Simulation summary

Task: estimate the DFT-r2SCAN result for Y6CN2 (space group C2/m).
Answer: electrical resistivity due to phonon scattering at 300 K in the direction of highest conductivity (r²SCAN plus any spin-orbit coupling correction) 33.02 μΩ·cm

Q: What does DFT-HSE06 give for Cu2ZnGeTe3S (space group Cm)?
A: The calculated min. direct gap is 0.66 eV.

Task: estimate the Boltzmann equation in r2SCAN+U result for VSiO3 (space group C2/c) (remark: without scattering by spins).
Answer: κ_lat anisotropy ratio (max/min) at 300 K from BTE calculations using r2SCAN with a Hubbard U correction 1.55, lattice thermal conductivity κl along the lowest-conductivity direction, calculated with r²SCAN+U at 300 K 16.8 W/m·K and Tr(κph)/3 at 300 K from the phonon Boltzmann equation at the r2SCAN+U level 20.00 W/m·K

Task: estimate the phonons at Γ and the response to a field (r2SCAN) result for BeCdSn2P4 (space group I-4).
Answer: low-frequency dielectric constant used as input to AMSET 12.7 and ħω_po 39 meV

Q: What does DFT-PBEsol give for ScZrTcRu intermetallic (space group F-43m)?
A: The formation energy per atom is -0.39 eV per atom.

Q: What does r2SCAN+U give for gallium vanadium oxide (Ga2VO4) (space group Imma)?
A: The formation energy per atom is -2.17 eV per atom.

Q: What does Boltzmann equation in r2SCAN give for CaMn2Bi2 intermetallic (space group P-3m1)?
A: The proportion of κL due to wave-like phonon tunnelling at 300 K (Boltzmann equation, r2SCAN) is 1.84 % and the ⟨Γ/ω⟩ (phonon BTE, r2SCAN, 300 K) is 1.28 %.

Q: What does HSE06, on the structure from r2SCAN+U, of the electrons alone, at long wavelengths give for Cu5O2(AsO4)2 (space group P-1)?
A: The refractive index n (HSE06) is 1.976 and the HSE06 birefringence is 0.174.

Task: estimate the DFT-r2SCAN result for Ti2NiBe3 intermetallic (space group R-3m).
Answer: net spin moment 0.34 μB/atom

Q: What does r2SCANh give for SrAl2O4 (space group P21)?
A: The net spin moment is 0.00 μB/atom.

Task: estimate the DFT-r2SCAN result for calcium aluminum nitride (Ca3AlN3) (space group P6_3/m).
Answer: G-modulus 54 GPa and elastic modulus 133 GPa

Task: estimate the PBEsol, with HSE06's band energies result for Sr2SiSe2S2 (space group Ama2).
Answer: electron momentum relaxation time 10 fs, best-axis electron mobility from a full-matrix-element calculation 28 cm2/V·s, absolute value of the Seebeck coefficient S at n = 10¹⁸ cm⁻³ (n-type, same model) 450 μV K⁻¹, m*_DOS (electrons, HSE06 bands) 0.73 m_0, acoustic-phonon contribution to the hole resistivity, to the nearest 5% 5 % and hole momentum relaxation time 7 fs

Task: estimate the r2SCAN+rVV10 result for the (21-1) surface of RbAgHfSe3 (space group P21/m).
Answer: surface formation energy 0.42 J m⁻²

Q: What does DFT-r2SCAN give for MgHf2O5 (space group Cmcm)?
A: The G-modulus is 69 GPa and the elastic modulus is 181 GPa.

Q: What does DFT-HSE06 give for B3 zinc(II) oxide?
A: The lattice contribution to the thermal conductivity at 300 K, maximum over all directions (Boltzmann transport, HSE06) is 59.58 W/m·K and the HSE06 gain in phonon thermal conductivity at 300 K on removing isotope scattering is 12.2 %.

Task: estimate the r2SCAN+rVV10 result for calcium hafnium nitride (Ca2HfN2) (space group P-3m1).
Answer: incompressibility 94 GPa